Crystal	Symmetry	Case	Method	RPBE ΔE_ads(*N) [eV]
antiperovskite PbCa₃N (1 0 0)	-	-	RPBE	0.38
Tb₂SeS (011̄2)	R3m	-	RPBE	-0.82
Heusler GaFeCo₂ (1 1 0)	-	-	RPBE	-0.48
La4Ir2Cl	R-3m	(0001) surface	RPBE	-0.63